First-principles data

The Ca–Al complex (CaGa–AlGa) in wurtzite GaN (charge 0, spin 1/2, about C1 symmetry, nucleus: Ga with 4 N at 1.92 to 1.98 Å, 1.98 Å from the atom with the most spin) was studied in PBEsol on HSE06 geometries (remark: the isotropic part lacks core polarization), where its Fermi contact term for ⁶⁹Ga equals -53.1 MHz and its ⁶⁹Ga anisotropic hyperfine parameter b (A∥ = a + 2b) equals -1.96 MHz.